- LiIr (11-20) (P-6m2), d_slab = 4.0 Å: RPBE (remark: doubtful: it includes the strain energy of another functional's geometry) surface energy per unit area 1.76 J m⁻²
- fluorite-type cobalt disilicide (Fm-3m), neutral missing cobalt atom, 24 atoms/cell: DFT (PBEsol) average DOS within approximately ±0.4 eV of the Fermi level 0.338 states/eV per atom